Within optB86b-vdW, a 2D form of ordered SnSe0.25S1.75 (P3m1, no. 156) (1 monolayer) (remark: doubtful) is found to have an EA of 5.33 eV.